{"formula": "WSe2", "case": "recoiling Se atom, 2H polytype, bonded to 3 W, 150-atom cell at 0 K, at r2SCAN+rVV10's lattice, kicked along [-0.18 -0.82 1 0.12], 50° from pointing at a bonded neighbour, on a line that passes 0.8 Å from the W atom 4.1 Å ahead, one trajectory after a recoil of 51.4 eV", "xc": "HSE06 on r2SCAN geometries", "remark": "not checked against measurements", "highest potential energy of any trajectory frame, referenced to the ideal crystal [eV]": 39.27}
{"formula": "InGaZnO4", "case": "O PKA, layered, Ga/Zn-ordered structure, axes b < a < c, bonded to 2 Ga and 2 Zn, 182-atom cell at 0 K, kicked about 3° off [010], 33° from pointing at a bonded neighbour, on a line that passes 0.2 Å from the O atom 3.3 Å ahead, one trajectory after a recoil of 17.2 eV", "xc": "r2SCAN molecular dynamics", "remark": "may be off, as a trajectory didn't conserve energy well; may depend on the k-points and the cell's size", "ΔE_pot at 3.12 fs (relative to the pristine crystal) [eV]": 1.68, "ΔE_pot at 3.91 fs (relative to the pristine crystal) [eV]": 2.75, "ΔE_pot at 5.5 fs (relative to the pristine crystal) [eV]": 5.49, "ΔE_pot at 9.03 fs (relative to the pristine crystal) [eV]": 6.85, "ΔE_pot at 13.18 fs (relative to the pristine crystal) [eV]": 4.73, "ΔE_pot at 18.38 fs (relative to the pristine crystal) [eV]": 7.02}
{"formula": "AlAs", "sg": "F-43m, no. 216", "case": "As PKA, one simulation of a primary knock-on atom with 4 bonds to aluminum, 0 K cell of 144 atoms, launched with 11.9 eV roughly 3° off [-1-1-1] and 3° from head-on toward a bonded neighbor, launch line passing 0.1 Å from the aluminum atom 2.5 Å ahead", "xc": "HSE06 on r2SCAN geometries", "remark": "not checked against measurements", "highest potential energy of any trajectory frame, referenced to the ideal crystal [eV]": 9.13}
{"formula": "Sb2Te3", "case": "Te PKA, tetradymite structure, PKA bonded to 6 Sb, 140-atom supercell at 0 K, r2SCAN+rVV10 lattice, recoil about 3° off a bond axis, pointing toward that neighbour, 3° from the nearest bond direction, 132° from the c axis, impact parameter 0.2 Å with the Sb atom 3.2 Å ahead, single trajectory at 9.09 eV recoil energy", "xc": "PBEsol on r2SCAN geometries", "remark": "not checked against measurements", "highest potential energy of any trajectory frame, referenced to the ideal crystal [eV]": 5.95}